First-principles data

When vacancy-compensated Gd-doped Pca2₁ HfO2, Gd on 12.5% of cation sites and vacancies on 3.12% of O sites (ε_biax = +2%, (001) film, one Hf28Gd4O62 SQS, monodomain, axes: 1 long, 3 along P (P = 0 in fluorite)) is calculated with DFT-LDA (remark: not checked against measurements), the piezoelectric modulus d33,f of a laterally clamped film along the surface normal is -4.61 pm/V.

When an O atom (bonded to 2 Ga and 1 Zn at 1.84 to 1.99 Å) in amorphous mixed oxide of indium, gallium and zinc in the atomic proportions 1:4:1 (sample 2, generated by quenching, no defect introduced) is calculated with r²SCAN with semicore states (remark: such values missed their lab check; a learned potential made the glass), the ¹⁷O NMR quadrupolar coupling parameter C_Q is 5.60 MHz.

We ran RPBE on Mn impurity at the coincidence interface of (111)-oriented Cu and (110)-oriented W (1 solute per 1.11 nm², 10:8 surface unit cell match, twist angle 5.3°, W strain -0.3% and -2.3%) (remark: not checked against measurements; an idealized interface, with no sites tried inside the W) and found that its energy change on moving the solute from a substitutional site in bulk Cu to the most stable segregation site is -0.21 eV.

We ran r²SCAN on an O atom (bonded to 1 In and 2 Ga; to 1 In, 2 Ga and 1 Zn without the defect; 2.40 Å from the defect) at an O vacancy holding two H (charge +2; as one H on metal and a hydroxyl; the missing O was bonded to 2 In and 2 Zn; nearest metals In at 2.0 Å, In at 2.2 Å, Zn at 2.2 Å, Zn at 2.3 Å and Ga at 3.4 Å) in InGaZnO4 (amorphous, low density, 5.24 g/cm³) (remark: such values missed their lab check; a learned potential made the glass; the sign means little, as η is near 1) and found that its ¹⁷O NMR quadrupolar coupling parameter C_Q is -4.47 MHz and its electric field gradient asymmetry parameter is 0.96.

We ran r²SCAN+rVV10//rev-vdW-DF2 on the reaction Ru(cod)(CO)3* → Ru(CO)3* + cod* on Ru(0001) (cod: 1,5-cyclooctadiene) (remark: the same calculation in rev-vdW-DF2 missed its lab check; a ligand is bound by another atom than usual) and found that its barrier height from the adsorbed reactant to the transition state is 2.21 eV.

We ran r²SCAN on an O atom (bonded to 2 Ga and 2 Zn; 2.61 Å from the defect) at interstitial H (charge -1; as H on metal; nearest metals Zn at 1.6 Å, Zn at 1.9 Å, Zn at 2.6 Å, Ga at 2.8 Å and Zn at 3.2 Å) in amorphous mixed oxide of indium, gallium and zinc in the atomic proportions 1:1:2 (remark: such values missed their lab check; a learned potential made the glass; usually not the lowest form at this charge) and found that its ¹⁷O NMR quadrupolar coupling parameter C_Q is 2.81 MHz and its electric field gradient asymmetry parameter is 0.50.

When the reaction Hf(NMe2)3* → Hf(NMe2)2* + NMe2* (further dissociation; following Hf(NMe2)4 → Hf(NMe2)3* + NMe2*; the grafted Hf is bonded to three O of the surface) on (101)-oriented anatase TiO2 with a clean surface (1.16 nm² slab cell) is calculated with transition-state theory on r²SCAN+rVV10 (remark: not checked against measurements), the base-10 logarithm of the barrier-crossing rate constant in s⁻¹ at 100 °C is -21.2, the base-10 logarithm of the barrier-crossing rate constant in s⁻¹ at 200 °C is -14.0, the base-10 logarithm of the barrier-crossing rate constant in s⁻¹ at 300 °C is -9.3 and the base-10 logarithm of the barrier-crossing rate constant in s⁻¹ at 400 °C is -6.0.

We ran HSE06 on r²SCAN geometries on an O atom (bonded to 3 In at 2.05 to 2.12 Å) in In-Zn-O in the amorphous phase (In:Zn at. ratio 5:1) (sample 1, generated by quenching, no defect introduced) (remark: such values missed their lab check; a learned potential made the glass) and found that its ¹⁷O NMR quadrupolar coupling parameter C_Q is 3.53 MHz.

When gaseous SnMe3(iPr) (name: isopropyltrimethyltin) is calculated with binary-encounter-Bethe (BEB) theory on Hartree-Fock orbitals with an ωB97M-V threshold (remark: not checked against measurements), the ⟨σ_ion v⟩ for Maxwellian electrons at kT_e = 2 eV is 5.5e-16 m³/s, the ⟨σ_ion v⟩ for Maxwellian electrons at kT_e = 3 eV is 4.3e-15 m³/s, the ⟨σ_ion v⟩ for Maxwellian electrons at kT_e = 5 eV is 2.8e-14 m³/s and the ⟨σ_ion v⟩ for Maxwellian electrons at kT_e = 10 eV is 1.5e-13 m³/s.

When an orthorhombic (Pca2_1) ZrO2(001) ferroelectric capacitor with Ti-terminated TiN(111) electrodes at zero bias (thickness 8 cation planes, NaCl-type TiN strained to the film, abrupt single-domain model, cubic fluorite as the polarization reference, plane index starting at the interface that P points away from) is calculated with r²SCAN+rVV10 (remark: not checked against measurements), the out-of-plane polar shift between the cation and anion sublattices at cation layer 2 is 0.23 Å, the out-of-plane polar shift between the cation and anion sublattices at cation layer 3 is 0.25 Å, the out-of-plane polar shift between the cation and anion sublattices at cation layer 4 is 0.25 Å, the out-of-plane polar shift between the cation and anion sublattices at cation layer 5 is 0.25 Å, the out-of-plane polar shift between the cation and anion sublattices at cation layer 6 is 0.24 Å and the out-of-plane polar shift between the cation and anion sublattices at cation layer 7 is 0.23 Å.

We ran RPBE//r²SCAN+rVV10 on the etch step (*O)3Si(OSi(CH3)3) + HCl(g) → (*O)2SiCl(OSi(CH3)3) + *OH (HCl breaking the Si-O back bond) on a-SiO2 with 2.1 OSiMe3/nm² and 2.1 OH/nm² (at the Si atom initially coordinated to four O atoms at 1.59, 1.61, 1.65 and 1.65 Å, breaking the 1.65 Å bond, 1.45 nm² supercell) (remark: not checked against measurements; one patch of a glass that a learned potential made; one site of one small amorphous model) and found that its ΔE_ads prior to reaction (< 0 when bound) is -0.01 eV and its E(product) − E(separated reactants) is -0.99 eV.

When IrSi(011) (Si termination, axes b < a < c) with a PF3 adlayer (simulation cell of 1.57 nm² in the surface plane) is calculated with rev-vdW-DF2, the φ (coverage 4.4 nm⁻²) is 5.32 eV, the average Bader charge per adsorbate at a coverage of 4.4 nm⁻² is 0.05 e, the φ (coverage 5.1 nm⁻²) is 5.34 eV and the average Bader charge per adsorbate at a coverage of 5.1 nm⁻² is 0.06 e.

When AlMe2(OiPr) adsorbed on Mo(110), with half a layer of O in threefold hollows (2×1) (adsorbed as the whole molecule, 0.89 per square nanometre) is calculated with vdW-DF2 (remark: not checked against measurements; counts from the monomer, though the vapour can be largely dimers; at best metastable, as a reacted form is lower in r2SCAN+rVV10), the electronic adsorption energy ΔE_ads, exothermic negative is -1.80 eV.

We ran HSE06 on r²SCAN geometries on an O atom (neighbours Ga at 1.84 Å (which has 3 O), Ga at 1.88 Å (5 O), Ga at 1.98 Å (3 O); 2.39 Å from the defect) at an O vacancy holding one H (charge 0; as H on metal; the missing O was bonded to 3 Ga; nearest metals Ga at 2.2 Å, Ga at 2.4 Å, Ga at 2.6 Å, Ga at 3.1 Å and Ga at 3.3 Å) in amorphous Ga2O3 (remark: not checked against measurements; a learned potential made the glass; this form is never the stable one in HSE06) and found that its ¹⁷O isotropic hyperfine coupling constant is -87.0 MHz, its ¹⁷O HFC tensor principal value of least magnitude is -76.0 MHz, its intermediate-magnitude ¹⁷O A-tensor principal component is -77.0 MHz and its largest-magnitude ¹⁷O A-tensor principal component is -107 MHz.

When the reaction CH3CH(CH3)CH3* → CH3CH(CH2)CH3* + H* on Al-terminated Al3Ti(110) is calculated with r²SCAN+rVV10//rev-vdW-DF2 (remark: not checked against measurements), the reaction energy E_rxn, non-interacting separate adsorbates is 0.61 eV.

We ran r²SCAN with HSE06 band edges on an interstitial Cr atom in 3C-silicon carbide (space group F-43m) (remark: a lower state may be missing; less sure for a partly filled d or f shell) and found that its E(+2/+1) - E_VBM is 0.86 eV and its E_CBM - E(+2/+1) is 1.37 eV.

We ran TASK on r²SCAN geometries on 1.56 at.% In-substituted Ge (Fd-3m, impurity density 6.8×10²⁰ cm⁻³) (neutral dopants on a regular lattice, r2SCAN cell of the dopant-free crystal, SOC off, L valley used for the CBM) (remark: not checked against measurements) and found that its hole Fermi energy measured down from the top of the valence band is 0.343 eV and its ε_c − ε_F is 1.051 eV.

We ran GGA-PBEsol on Ni5 cluster adsorbed on the bare TiN(111) surface with Ti termination (lowest-energy geometry found, no chemical reaction with the support) (remark: the same calculation in r2SCAN+rVV10 missed its lab check; includes a change of the slab's own moment; the program warned about an electronic state; the slab's magnetism may be an artefact) and found that its average adatom–adatom binding energy per atom of the cluster, isolated-adatom reference (positive = attractive) is 0.32 eV and its detachment energy of one atom to an isolated adatom is 0.58 eV.

We ran transition-state theory on optB88-vdW//r²SCAN+rVV10 on the reaction Si-H* + HfCl4 → Si-HfCl3* + HCl on Si(100)-(2×1) with H-Si-Si-H surface dimers (one H per dimer atom) (in-plane cell area 1.18 nm², pressure of the gas 10 Pa) (remark: r2SCAN+rVV10 missed its lab check on sticking probabilities; with estimated vibrations) and found that its log10 of the first-order rate constant for reaction of the adsorbed species, in s⁻¹, at 250 °C is -4.4.

We ran PBEsol ΔSCF on r²SCAN geometries on C on Al's site next to Cl on O's site in α-Al2O3 (space group R-3c) (charge +2, atom: Cl with 3 Al at 2.15 to 2.28 Å, 1 C at 2.60 Å and 6 O at 2.62 to 2.72 Å, part of the defect) (remark: such values missed their lab check, which had only other elements) and found that its ΔE_B(Cl 2p) relative to Cl_O (q = +1) is -0.85 eV.

When a P substitutional on O in monoclinic hafnia (charge +2, spin 1/2, on the O site with 3 Hf at a mean 2.08 Å, about C1 symmetry, nucleus: O with 1 P at 1.69 Å and 3 Hf at 2.20 to 2.26 Å, 1.69 Å from the atom with the most spin) is calculated with HSE (remark: this charge is never the stable one), the oxygen-17 hyperfine interaction tensor eigenvalue closest to zero is -3.63 MHz, the ¹⁷O principal hyperfine coupling constant (middle by magnitude) is -5.20 MHz, the principal component of A(¹⁷O) with the largest absolute value is -37.9 MHz and the A_iso^core(¹⁷O) is 8.09 MHz.

When decomposition of adsorbed CHCHCCC to adsorbed CHCHC and adsorbed C2 on Ni/Si-terminated NiSi(111) is calculated with RPBE//rev-vdW-DF2 (remark: not checked against measurements), the reaction energy E_rxn, non-interacting separate adsorbates is 0.00 eV.

When the reaction In* + F* + SiCl4(g) → InCl* + SiFCl3(g) at a top In atom (originally bonded to 6 F) on InF3(01-12) (1.17 nm² cell) is calculated with HSE06-D3(BJ)//r²SCAN+rVV10 (remark: not checked against measurements), the reaction energy for uptake of the ligand is -0.88 eV.

We ran RPBE//rev-vdW-DF2 on decomposition of adsorbed AlH(CH3)2Cl to adsorbed AlH(CH3)Cl and adsorbed CH3 on Al/Ir-terminated IrAl(110) (remark: this method puts whole depositions too far uphill; a bond is so stretched that an adsorbate may be little more than its pieces) and found that its reaction energy E_rxn, non-interacting separate adsorbates is -0.47 eV.